Simulation summary

amorphous GaZnO_x (Ga/Zn = 5/1), O atom (bonded to 3 Ga; 3.21 Å from the defect) at an O vacancy with one H 2.2 Å away (charge -1; as H on metal; the missing O was bonded to 2 Ga and 1 Zn; the metals nearest to the vacant site are Ga at 1.4 Å, Ga at 1.6 Å, Zn at 2.4 Å, Ga at 2.7 Å and Zn at 3.1 Å) / HSE06 on r2SCAN geometries (remark: such values missed their lab check; a learned potential made the glass; metals trap two of the electrons) / ¹⁷O quadrupole coupling constant (C_Q) 5.27 MHz
amorphous In-Zn oxide (In:Zn = 2:1), O atom (of a hydroxyl; neighbours Zn at 1.98 Å (which has 4 O), In at 2.21 Å (3 O); H at 0.980 Å; 0.98 Å from the defect) at interstitial H (charge -1; as a hydroxyl; nearest metals Zn at 2.4 Å, In at 2.5 Å, Zn at 2.6 Å, In at 2.8 Å and In at 3.1 Å) / HSE06 on r2SCAN geometries (remark: such values missed their lab check; a learned potential made the glass; metals trap two of the electrons, and in HSE06 such forms are almost never as stable as charge +1; includes a lasting rearrangement of the glass) / ¹⁷O quadrupole coupling constant (C_Q) -5.47 MHz / asymmetry η$_Q$ of the quadrupole coupling tensor 0.77
amorphous indium gallium zinc oxide with an atomic ratio of In:Ga:Zn = 1:4:1, O atom (bonded to 2 Ga and 1 Zn; 3.82 Å from the defect) at an O vacancy holding one H (charge +1; as H on metal; the missing O was bonded to 1 In, 1 Ga and 1 Zn; nearest metals Ga at 2.1 Å, Zn at 2.1 Å, In at 2.7 Å, Ga at 2.7 Å and Zn at 3.1 Å) / DFT (r2SCAN) (remark: such values missed their lab check; a learned potential made the glass) / ¹⁷O quadrupole coupling constant (C_Q) 6.24 MHz / asymmetry η$_Q$ of the quadrupole coupling tensor 0.23
amorphous Ga-Zn oxide (Ga:Zn = 1:2), O atom (bonded to 1 Ga and 2 Zn at 1.83 to 1.96 Å) (the lower in coupling of 2 such), defect-free, quenched sample 7 / LAK on r2SCAN geometries (remark: such values missed their lab check; a learned potential made the glass; the sign means little, as η is near 1) / ¹⁷O quadrupole coupling constant (C_Q) -3.55 MHz
amorphous Ga-Zn oxide (Ga:Zn = 2:1), O atom (bonded to 2 Ga and 1 Zn; 3.68 Å from the defect) at an O vacancy (charge +2; the missing O was bonded to 3 Ga; nearest metals Ga at 2.1 Å, Ga at 2.1 Å, Ga at 2.6 Å, Ga at 2.8 Å and Zn at 2.9 Å) / DFT (r2SCAN) (remark: such values missed their lab check; a learned potential made the glass) / ¹⁷O quadrupole coupling constant (C_Q) -3.53 MHz / asymmetry η$_Q$ of the quadrupole coupling tensor 0.67
amorphous InGaO_x (In/Ga = 1/5), O atom (bonded to 3 Ga; 2.08 Å from the defect) at an O vacancy (charge +2; the missing O was bonded to 1 In and 2 Ga; nearest metals Ga at 1.9 Å, In at 2.2 Å, Ga at 2.3 Å, Ga at 3.2 Å and Ga at 3.3 Å) / LAK on r2SCAN geometries (remark: such values missed their lab check; a learned potential made the glass) / ¹⁷O quadrupole coupling constant (C_Q) 5.64 MHz
amorphous In-Ga oxide (In:Ga = 1:2), O atom (bonded to 2 In and 1 Ga; 3.54 Å from the defect) at interstitial H (charge -1; as H on metal; nearest metals In at 1.9 Å, In at 2.0 Å, Ga at 3.2 Å, Ga at 3.2 Å and In at 3.5 Å) / HSE06 on r2SCAN geometries (remark: such values missed their lab check; a learned potential made the glass; usually not the lowest form at this charge; includes a lasting rearrangement of the glass) / ¹⁷O quadrupole coupling constant (C_Q) 5.31 MHz